Computed values

Q: What does r2SCAN give for TiNiCuAl (space group F-43m) (under biaxial strain of +1% in the (001) plane, other dimensions fixed)?
A: The N(E) within ~0.2 eV of EF is 0.492 states/eV per atom, the ⟨vF⟩ is 3.264 10⁵ m/s, the strain energy per atom is 2.825 meV/atom and the mean in-plane stress σ∥ (positive = tensile) is 3.391 GPa.